| compound | space group | system | theory | remark | result |
|---|---|---|---|---|---|
| Sc₂TaNbGe₂ | P4̄m2, no. 115 | - | LAK | - | V/N 20 Å³/atom |
| BeZnSeTe | R3m, no. 160 | - | PBEsol | - | calculated E_g^dir 1.143 eV |
| Ga2AlPAs2 | I-4m2 | at 1 GPa | r²SCAN | - | V/N 22 Å³/atom |
| Ca₂AlTaO₆ | R3̄, no. 148 | - | LDA | doubtful: it includes the strain energy of another functional's geometry | E_f -3.5 eV atom⁻¹ |